DFT results

Calculations on SnSi2O6 (C2) (-2% uniaxial strain along [001]) with PBEsol yield a directional harmonic mean hole mass ⟨1/m_h*⟩⁻¹ of 2.815 m0, an E(ε) − E(0) of 1.256 meV per atom and a uniaxial stress σ (positive in tension) of -1.234 GPa.

Calculations on Ge3Si3N8 (Imm2) (+1.5% uniaxial strain along [100]) with PBE yield a directional harmonic mean hole mass ⟨1/m_h*⟩⁻¹ of 0.764 m0, an E(ε) − E(0) of 3.145 meV per atom and a uniaxial stress σ (positive in tension) of 7.050 GPa.

With PBE, we obtain for YBiAlN3 (Imm2) (at 4 GPa) a directional harmonic mean hole mass ⟨1/m_h*⟩⁻¹ of 0.351 m0.

Calculations on Ge2SnSiO8 (Immm) (-2.4% biaxial strain in the (010) plane, other dimensions held) with PBEsol yield a directional harmonic mean hole mass ⟨1/m_h*⟩⁻¹ of 1.271 m0 and an average in-plane stress (tensile positive) of -17.58 GPa.

With PBEsol, we obtain for ordered chalcopyrite ZnSnP2 a directional harmonic mean hole mass ⟨1/m_h*⟩⁻¹ of 0.144 m0.

With r2SCAN, we obtain for TlCuO (P4_322) a directional harmonic mean hole mass ⟨1/m_h*⟩⁻¹ of 1.822 m0.

Calculations on Mg4TeSeS2 (Cm) with PBEsol (remark: doubtful) yield a directional harmonic mean hole mass ⟨1/m_h*⟩⁻¹ of 0.637 m0.

Calculations on rock-salt BaS (Fm-3m) with PBEsol yield a directional harmonic mean hole mass ⟨1/m_h*⟩⁻¹ of 0.518 m0.

Calculations on CuInW2O8 (P2) with LDA (remark: doubtful) yield a directional harmonic mean hole mass ⟨1/m_h*⟩⁻¹ of 2.502 m0.

With vdW-DF-cx, we obtain for Sc2GaAlO6 (Cm) (on the lattice of In2GaAlO6) (remark: doubtful) a directional harmonic mean hole mass ⟨1/m_h*⟩⁻¹ of 2.207 m0.

With PBE, we obtain for In2GaAlP4 (P3m1) a directional harmonic mean hole mass ⟨1/m_h*⟩⁻¹ of 0.228 m0.

With AM05, we obtain for ZnSiO3 (C2/m) (-1.5% uniaxial strain along [010]) (remark: doubtful) a directional harmonic mean hole mass ⟨1/m_h*⟩⁻¹ of 1.209 m0.

With LDA, we obtain for GaAlN2 (P3m1) (-1.5% biaxial strain in the (11-20) plane) a directional harmonic mean hole mass ⟨1/m_h*⟩⁻¹ of 0.731 m0, an E(ε) − E(0) of 6.220 meV per atom and an average in-plane stress (tensile positive) of -6.234 GPa.

Calculations on SrPbTi2O6 (P4/mmm) (-1.2% biaxial strain in the (001) plane) with RPBE yield a directional harmonic mean hole mass ⟨1/m_h*⟩⁻¹ of 1.465 m0.

Calculations on In4Ga4SSe7 (P3m1) (at 8 GPa) with PBE+D3(BJ) yield a directional harmonic mean hole mass ⟨1/m_h*⟩⁻¹ of 0.297 m0.

Calculations on Rb2TaNbO6 (Pmm2) with PBE (remark: doubtful) yield a directional harmonic mean hole mass ⟨1/m_h*⟩⁻¹ of 1.642 m0.

Calculations on Sb2Ti2O7 (Fd-3m) (on the lattice of Sb2Sn2O7) with PBEsol (remark: doubtful) yield a directional harmonic mean hole mass ⟨1/m_h*⟩⁻¹ of 2.336 m0.

Calculations on delafossite InAgO2 (R-3m) with PBEsol (remark: doubtful: the gap is so narrow that the bands may be inverted) yield a directional harmonic mean hole mass ⟨1/m_h*⟩⁻¹ of 1.093 m0.

Calculations on MgMnO3 (I4/mcm) with PBE (remark: doubtful) yield a directional harmonic mean hole mass ⟨1/m_h*⟩⁻¹ of 2.466 m0.

With PBE, we obtain for Sc4InN5 (R-3m) (-3% biaxial strain in the (0001) plane) (remark: doubtful: the gap is so narrow that the bands may be inverted) a directional harmonic mean hole mass ⟨1/m_h*⟩⁻¹ of 0.394 m0.

With PBEsol, we obtain for PbCd5S2Se4 (Cm) (+1.5% uniaxial strain along [010], other dimensions held) (remark: doubtful) a directional harmonic mean hole mass ⟨1/m_h*⟩⁻¹ of 0.911 m0.

With PBEsol, we obtain for Cs3CdBr5 (I4/mcm) (remark: doubtful) a directional harmonic mean hole mass ⟨1/m_h*⟩⁻¹ of 2.513 m0.

With PBEsol, we obtain for ScInN2 (C2/m) a directional harmonic mean hole mass ⟨1/m_h*⟩⁻¹ of 0.522 m0.

With PBE, we obtain for MgCdSSe (R3m) a directional harmonic mean hole mass ⟨1/m_h*⟩⁻¹ of 0.415 m0.

With PBE, we obtain for SnC (R3m) (+1.5% biaxial strain in the (0001) plane) a directional harmonic mean hole mass ⟨1/m_h*⟩⁻¹ of 0.139 m0, an E(ε) − E(0) of 6.782 meV per atom and an average in-plane stress (tensile positive) of 4.288 GPa.

Calculations on ScZnInO4 (R3m) with PBE (remark: doubtful) yield a directional harmonic mean hole mass ⟨1/m_h*⟩⁻¹ of 2.029 m0.

With PBEsol, we obtain for Pb3ZrTi2O9 (P4mm) (+2% biaxial strain in the (001) plane, other dimensions held) a directional harmonic mean hole mass ⟨1/m_h*⟩⁻¹ of 0.553 m0, an E(ε) − E(0) of 9.563 meV per atom and an average in-plane stress (tensile positive) of 5.977 GPa.

With PBEsol, we obtain for NaCuS (P4/nmm) (+3% biaxial strain in the (001) plane) (remark: doubtful: the gap is so narrow that the bands may be inverted) a directional harmonic mean hole mass ⟨1/m_h*⟩⁻¹ of 0.257 m0.

Calculations on Cs2Te3 (Cmc2_1) (+0.75% shear strain between [100] and [010]) with PBEsol yield a directional harmonic mean hole mass ⟨1/m_h*⟩⁻¹ of 0.550 m0, an E(ε) − E(0) of 0.057 meV per atom and a shear stress component of 0.064 GPa.

Calculations on HfCl4 (P2/c) with LDA (remark: doubtful) yield a directional harmonic mean hole mass ⟨1/m_h*⟩⁻¹ of 1.259 m0.

With PBEsol, we obtain for a two-dimensional (2D) nanosheet of Sn2SeTe (+3% biaxial strain in its plane) (remark: doubtful: the k-points may have missed a band edge, or a crossing of bands) a directional harmonic mean hole mass ⟨1/m_h*⟩⁻¹ of 0.085 m0.

With LDA, we obtain for ScSbSe2Te (R3m) (+2.25% uniaxial strain along [1-100]) a directional harmonic mean hole mass ⟨1/m_h*⟩⁻¹ of 0.374 m0, an E(ε) − E(0) of 2.897 meV per atom and a uniaxial stress σ (positive in tension) of 1.599 GPa.